ZrTaC [R3m]
functional: SevenNet-l3i5 (machine-learned potential)
volume: 15.7 Å³/atom

BeAg2SnSe4 [I-4]
functional: PET-MAD-S 1.6 (machine-learned potential)
volume: 24.5 Å³/atom

TlInZnSiTe4 [I222], +1% uniaxial strain along [100]
functional: DFT-PBEsol
volume: 28.7 Å³/atom

Sn3Pb2Si3 [P3m1], +0.5% biaxial strain in the (10-10) plane
functional: DFT-PBEsol
volume: 30.3 Å³/atom

ordered Cs<sub>2</sub>PtSTe<sub>0.5</sub>Se<sub>0.5</sub> [Cm], P = 8 GPa
functional: DFT-PBEsol
volume: 25.8 Å³/atom

HgBe<sub>3</sub>Se<sub>3</sub>Te [P3m1]
functional: PET-OMat-S (machine-learned potential)
volume: 21.5 Å³/atom

ordered Cd<sub>0.25</sub>Zn<sub>0.25</sub>Hg<sub>0.5</sub>Se<sub>0.25</sub>Te<sub>0.75</sub> [Cm]
functional: DFT (r2SCAN)
volume: 32.0 Å³/atom

Nb<sub>3</sub>C<sub>2</sub> [P4/mbm]
functional: hybrid DFT (HSE06)
volume: 11.9 Å³/atom

AlZn3 [R-3m], -3% biaxial strain in the (0001) plane
functional: DFT-PBEsol
volume: 14.7 Å³/atom

SnGe [R-3m], +1% biaxial strain in the (0001) plane
functional: DFT-PBEsol
volume: 29.2 Å³/atom

KF3 [R-3m]
functional: WC
volume: 14.9 Å³/atom

TaSnSe2 [P-6m2]
functional: DFT-PBEsol
volume: 22.9 Å³/atom